Computed values

| crystal | symmetry | system | method | remark | result |
|---|---|---|---|---|---|
| an extra La atom in amorphous La2O3 | - | charge +3, mean over cells' lowest sites | r2SCAN meta-GGA | this method missed its lab check; a learned potential made the glass | d_min(La–X), X = any neighbouring atom 2.34 Å |
| silicon | Fd-3m | La interstitial at the interstitial-type Frank partial dislocation, Burgers vector 1/3⟨111⟩, line along ⟨110⟩, fault plane (111), core structure: 5/7 ring, with every atom fourfold, one defect per 15.4 Å of line | r2SCAN meta-GGA | - | shortest interatomic distance to La at the core in charge state +1 2.81 Å; Löwdin charge on La at the dislocation core in charge state +1 0.43 e; lowest-energy site to core center distance (q = +1) 2.6 Å; excess Voronoi volume, in the undecorated dislocation core, of the lowest-energy site for defect charge +1 4.2 % |